Calculations on the (010) surface of CuSnF6 [P-1] (ending in F over 2 F, from the bulk band edges) with hybrid DFT (HSE06) yield an ionization potential (IP) of 10.49 eV.
With DFT (r2SCAN), we obtain for the CsLaO$_{12}$P$_4$(100) surface [P2$_1$] (O termination above a half-occupied layer of O and PO, from the bulk band edges) an ionization potential (IP) of 8.41 eV.
Calculations on the pyrite-type Se$_2$Zn(110) surface [Pa$\bar{3}$] (Se termination above Zn (out of Zn$_2$Se$_2$) and Se, from the bulk band edges) with DFT (r2SCAN) yield an ionization potential (IP) of 5.37 eV.
With hybrid DFT (HSE06), we obtain for the F$_2$In(11$\bar{1}$) surface [C2/c] (a half-occupied layer of In termination above F, from the bulk band edges) an ionization potential (IP) of 5.76 eV.